Calculations on Ni₃Pt₇(112̄) (C2/m, monoclinic) with RPBE yield a RPBE adsorption energy of N of 0.26 eV.

Calculations on the (20-1) surface of Sc3FeGe3 (C2/m) with RPBE yield a RPBE adsorption energy of N of -0.28 eV.

With RPBE, we obtain for SSc₂Si(101̄4) (R3̄m, rhombohedral) a RPBE adsorption energy of N of -0.82 eV.

With RPBE, we obtain for Sb₃Sc₄Se (Cmmm, orthorhombic) (remark: +0.11 eV on another face) a RPBE adsorption energy of N of 0.36 eV.

With RPBE, we obtain for Ta2Mo (I4/mmm) (remark: −1.83 eV on another face) a RPBE adsorption energy of N of -2.34 eV.

Calculations on the (010) surface of PrNi (Cmcm) with RPBE yield a RPBE adsorption energy of N of -0.64 eV.

With RPBE, we obtain for Sc₃Si(100) (Pm3̄m, cubic) a RPBE adsorption energy of N of -3.39 eV.

Calculations on Cu₁₅Ge₄(111) (I4̄3d, cubic) with RPBE yield a RPBE adsorption energy of N of 1.41 eV.

With RPBE, we obtain for Ge₇Sc₃(010) (Cmmm, orthorhombic) a RPBE adsorption energy of N of -0.36 eV.

With RPBE, we obtain for Ni₂SiSr(001) (Pmmn, orthorhombic) a RPBE adsorption energy of N of 0.29 eV.

Calculations on AgAlZn₂(101̄4) (R3̄m, rhombohedral) with RPBE (remark: relaxed again to a volume 8% larger than its try's) yield a RPBE adsorption energy of N of -0.39 eV.

Calculations on Ge₂LaNb₂ (I4/mmm, tetragonal) with RPBE (remark: −0.97 eV on another face) yield a RPBE adsorption energy of N of -1.17 eV.

Calculations on CeIrZn₂(010) (Cmcm, orthorhombic) with RPBE yield a RPBE adsorption energy of N of -1.20 eV.

With RPBE, we obtain for DySiTi(001) (P4/nmm, tetragonal) (slab: large) a RPBE adsorption energy of N of -0.92 eV.

Calculations on AsCoSn(100) (P2₁/c, monoclinic) with RPBE yield a RPBE adsorption energy of N of 1.40 eV.

With RPBE, we obtain for B₂TiZr(001) (Amm2, orthorhombic) a RPBE adsorption energy of N of -2.54 eV.

Calculations on Co₄Ga₃Ge(110) (Im3̄m, cubic) with RPBE yield a RPBE adsorption energy of N of 0.58 eV.

With RPBE, we obtain for B2 FeV(110) a RPBE adsorption energy of N of -1.86 eV.

With RPBE, we obtain for the (010) surface of Ba2AlGe2 (Ibam) a RPBE adsorption energy of N of 0.28 eV.

With RPBE, we obtain for Y4Sb3Se (Cmmm) (remark: +0.56 eV on another face) a RPBE adsorption energy of N of 0.29 eV.

With RPBE, we obtain for Ba₂SiZn₃(111) (Fmmm, orthorhombic) a RPBE adsorption energy of N of -0.08 eV.

With RPBE, we obtain for ThCr2Si2-type Co₂PuSi₂(103) a RPBE adsorption energy of N of -1.10 eV, a RPBE adsorption energy of O of -1.85 eV and a DFT-RPBE ΔΔE_ads(N − O) of 0.75 eV.

Calculations on the (001) surface of MoSb2Se (P21/c) with RPBE yield a RPBE adsorption energy of N of 1.61 eV.

Calculations on Hf₂N (P4₂/mnm, tetragonal) with RPBE (remark: −2.09 eV on another face) yield a RPBE adsorption energy of N of -3.19 eV.

Calculations on the (001) surface of Mn3Co3Ga2 (Pmmm) with RPBE yield a RPBE adsorption energy of N of -1.21 eV.

Calculations on KMo₃Te₃(101̄0) (P6₃/m, hexagonal) with RPBE (remark: relaxed again to a volume 13% larger than its try's) yield a RPBE adsorption energy of N of 1.48 eV.

Calculations on AlGeTh₄ (I422, tetragonal) with RPBE (remark: −2.14 eV on another face) yield a RPBE adsorption energy of N of -2.55 eV.

With RPBE, we obtain for PSe₄Th₅(001) (I4/mmm, tetragonal) a RPBE adsorption energy of N of -0.82 eV.

With RPBE, we obtain for CNd₅Se₄(001) (I4/m, tetragonal) a RPBE adsorption energy of N of -1.18 eV.

With RPBE, we obtain for Ba₄Ga₃Si(001) (Pmm2, orthorhombic) a RPBE adsorption energy of N of -0.17 eV.

With RPBE, we obtain for the (01-12) surface of PtAu (R-3m) a RPBE adsorption energy of N of 1.13 eV.

With RPBE, we obtain for Sc₅Sn(010) (Cmmm, orthorhombic) a RPBE adsorption energy of N of -3.29 eV.